VCrMnS₄ [Cm, #8], 600 K | r2SCAN | size of cubic forces relative to harmonic forces in per cent for classical thermal motion: 26 | percent 4-phonon contribution to τ⁻¹ of heat-carrying phonons: 17 | coherences' conductivity κ_C as a percentage of total lattice thermal conductivity: 15
GaLaCaO₄ [Pnma, #62], 600 K | r2SCAN | size of cubic forces relative to harmonic forces in per cent for classical thermal motion: 25 | percent 4-phonon contribution to τ⁻¹ of heat-carrying phonons: 6 | coherences' conductivity κ_C as a percentage of total lattice thermal conductivity: 13